Calculated properties

A Si atom (in a molecule with no bond to the surface; bonded to 3 O and C) of intact adsorbed SiPh(OMe)3 on hydroxylated α-Al2O3(0001) surface with 15.3 bridging OH groups per nm² (adsorbate coverage of 0.73 per nm²) was studied in r2SCAN+rVV10, where its bonded Si–O distance equals 1.64 Å, its bonded Si–C distance equals 1.84 Å and its perpendicular height above the outermost heavy atom of the adsorbate-free substrate equals 3.4 Å.

A surface Si atom (bonded to O and 2 Ge, and to C of the adsorbate; 1.3 Å below the adsorbate-free surface's top heavy atom) beside reacted C2H4 (inserted into a surface Ge-Si bond) on Si0.5Ge0.5(100) slab with one Si-bound OH and one Ge-bound H per dimer, alternating between the two sides of the row (adsorbate coverage of 0.82 per nm²) was studied in r2SCAN+rVV10 (remark: one random arrangement of the alloy; other products may be lower), where its bonded Si–O distance equals 1.66 Å, its shortest Si–Ge bond length equals 2.39 Å, its max. Si-Ge bond distance equals 2.40 Å and its Si–C bond length to the adsorbate equals 1.89 Å.